DFT results

MACE-MPA-0 (machine-learned potential) gives NiFe (#166) (under uniaxial strain of -1% in the [0001] direction) a total energy per atom referenced to zero strain of 1.101 meV/atom and a uniaxial stress (tension positive) of -3.097 GPa. MACE-MPA-0 (machine-learned potential) predicts that Sr2RuNbO6 (I4/m) (-2% uniaxial strain along [110]) has a total energy per atom referenced to zero strain of 2.939 meV/atom and a uniaxial stress (tension positive) of -3.746 GPa. PBEsol predicts that anatase-type ZrO2 (I41/amd) (-0.5% uniaxial strain along [001]) has a total energy per atom referenced to zero strain of 0.179 meV/atom and a uniaxial stress (tension positive) of -0.634 GPa. r2SCAN gives RbZn<sub>4</sub>As<sub>3</sub> (#123) (-1.5% equibiaxial strain in (001)) a total energy per atom referenced to zero strain of 3.359 meV/atom and a ⟨σ<sub>∥</sub>⟩ (tension positive) of -1.637 GPa. PET-MAD-S 1.6 (machine-learned potential) predicts that GeCN<sub>2</sub>O (#4) (shear strain of +1.5% between the [100] and [010] directions) has a total energy per atom referenced to zero strain of 0.780 meV/atom and a shearing stress (τ) of 1.708 GPa. PET-OMAD-S (machine-learned potential) predicts that Ca<sub>2</sub>SeTe (#166) (-2% equibiaxial strain in (10-10)) has a total energy per atom referenced to zero strain of 6.224 meV/atom and a ⟨σ<sub>∥</sub>⟩ (tension positive) of -1.800 GPa. SevenNet-0 (machine-learned potential) predicts that BaPbSn<sub>2</sub>O<sub>6</sub> (#25) (+1% equibiaxial strain in (100)) has a total energy per atom referenced to zero strain of 2.267 meV/atom and a ⟨σ<sub>∥</sub>⟩ (tension positive) of 2.442 GPa. PET-OMat-S+D3(BJ) (machine-learned potential) predicts that Cs<sub>4</sub>Au<sub>6</sub>S<sub>5</sub> (#157) (under uniaxial strain of -1% in the [11-20] direction) has a total energy per atom referenced to zero strain of 0.086 meV/atom and a uniaxial stress (tension positive) of -0.113 GPa. PBE gives hafnium titanate (#119) (-2.4% biaxial strain in (001), no Poisson relaxation) a total energy per atom referenced to zero strain of 22.51 meV/atom and a ⟨σ<sub>∥</sub>⟩ (tension positive) of -12.47 GPa. PET-MAD-S 1.6+D3(BJ) (machine-learned potential) gives W<sub>4</sub>SSe<sub>7</sub> (#8) (under uniaxial strain of +3% in the [100] direction) a total energy per atom referenced to zero strain of 1.637 meV/atom and a uniaxial stress (tension positive) of 0.728 GPa. revPBE gives KCO2 (Pbam) (+1.5% shear strain between [010] and [001]) a total energy per atom referenced to zero strain of 0.019 meV/atom and a shearing stress (τ) of 0.030 GPa. MACE-MPA-0 (machine-learned potential) predicts that PdNiGe (P3m1) (-1.6% biaxial strain in the (0001) plane) has a total energy per atom referenced to zero strain of 3.581 meV/atom and a ⟨σ<sub>∥</sub>⟩ (tension positive) of -2.529 GPa. PET-OMat-S (machine-learned potential) predicts that CdHg<sub>3</sub>Te<sub>4</sub> (#115) (shear strain of +4.5% between the [100] and [001] directions) has a total energy per atom referenced to zero strain of 4.793 meV/atom and a shearing stress (τ) of 0.913 GPa. PET-OMat-S (machine-learned potential) gives PbBiFeTiO<sub>6</sub> (#44) (+1% equibiaxial strain in (001)) a total energy per atom referenced to zero strain of 1.202 meV/atom and a ⟨σ<sub>∥</sub>⟩ (tension positive) of 1.423 GPa. SevenNet-l3i5 (machine-learned potential) predicts that θ-aluminium oxide (#12) (-4.5% biaxial strain in (001), no Poisson relaxation) has a total energy per atom referenced to zero strain of 54.67 meV/atom and a ⟨σ<sub>∥</sub>⟩ (tension positive) of -21.22 GPa. PET-MAD-S 1.6 (machine-learned potential) predicts that Zr<sub>2</sub>AlN (#194) (+0.8% equibiaxial strain in (0001)) has a total energy per atom referenced to zero strain of 1.871 meV/atom and a ⟨σ<sub>∥</sub>⟩ (tension positive) of 2.243 GPa.